Calculated properties

Crystal  Case  Method  Remark  Result
first transition state in the aqueous cleavage of the Si-H bond of Si(OSiH3)3-H (a cluster model of silicon's native oxide) by HF with acetic acid  3 further explicit waters, etchant at 1 mol/L, its parts already together, associative path; at this point: Si-F forms  ωB97M-V/SMD//B3LYP-D4  -  Si-H Wiberg bond order (bond to the leaving group) 0.85; intrinsic atomic orbital charge on the central Si 1.65 e; intrinsic atomic orbital charge on the leaving H -0.19 e; Si-F Wiberg bond order (forming bond) 0.18
the gas-phase reaction Hf(MeCp)2(CH3)2 + B(OH)(OSiH3)2 → Hf(OB(OSiH3)2)(MeCp)(CH3)2 + MeCpH  second reactant: a molecular model of boron's hydroxyl; surface modeled: silica; MeCpH: 1-methylcyclopentadiene  transition-state theory with Eckart tunneling on PBE0-D3(BJ)//ωB97X-D3(BJ)  not checked against measurements; part of the path wasn't followed, so the barrier may be higher  log10 of the rate constant in cm³ molecule⁻¹ s⁻¹ (100 °C, high-pressure limit) -26.0; log10 of the rate constant in cm³ molecule⁻¹ s⁻¹ (200 °C, high-pressure limit) -24.0; log10 of the rate constant in cm³ molecule⁻¹ s⁻¹ (300 °C, high-pressure limit) -22.7; log10 of the rate constant in cm³ molecule⁻¹ s⁻¹ (400 °C, high-pressure limit) -21.7
gas-phase dissociation Ir(acac)3 → Ir(acac)2 + acac  acac: acetylacetonato  PBE0-D3(BJ)//ωB97X-D3(BJ)  not checked against measurements  bond dissociation energy at 0 K 3.27 eV
α-cristobalite SiO2(101) slab bearing 4.9 single silanols (≡Si-OH) per square nanometer of surface  band of the antisymmetric C-H stretch of CH3 bonded to O (4 modes per cell) at the reacting site after the step O-H* + Si(nPr)(OMe)3 → O-Si(nPr)(OMe)2* + MeOH, 1.6 nm² cell  r²SCAN+rVV10  the product may have lower forms  mean length of the stretching bonds 1.091 Å; Cartesian force constant between the bond's two atoms (along the bond) 30.4 eV/Å²
an isolated pair of neutral Cl and Br atoms  lowest electronic state found, positive if the Br end is positive  scalar-relativistic r²SCAN  -  dipole moment (1.8 Å apart) 0.15 D; dipole moment (2 Å apart) 0.37 D
gas-phase reaction Ti(C6H6)2 → Ti(C6H6) + C6H6  -  optB88-vdW//PBE0-D3(BJ)  not checked against measurements; a ground state's spin is unsure  reaction enthalpy at 298 K 318.4 kJ/mol
amorphous Al2O3 surface bearing 7.2 OH groups per nm²  reaction [C4H9O3P]H* + MoO2Cl2 → [C4H9O3P]MoO2Cl* + HCl at a full inhibitor layer of butylphosphonic acid (bound by BuPO3H2 + OH* → PC4H10O3* + H2O; 5.4 per nm²), less one molecule per cell,, 1.11 nm² cell  r²SCAN+rVV10  not checked against measurements; one patch of a glass that a learned potential made; the reference layer relaxed to a lower form; the slab has a lower form  reaction energy (from the separated reactants to the adsorbed products) -0.39 eV; reaction energy (from the separated reactants to the separated products) -0.45 eV
amorphous Si46N32C26H28 (SiCN:H, [H] = 21 at.%)  one H2O molecule, at one cell's bottleneck, in a ring of 9 Si, 4 C and 5 N atoms, centred 1.42 Å from the nearest atom of the undisturbed glass, closest contact H to H 1.71 Å  r²SCAN+rVV10  not checked against measurements; the glass is a bond-switching model; for the intact gas, which may also react with the glass  barrier to permeation (highest point of the easiest path through the glass, relative to the free gas) 1.28 eV; barrier to diffusion (highest point of the easiest path through the glass, relative to the lowest site) 2.00 eV; zero-point correction to the barrier to permeation 0.11 eV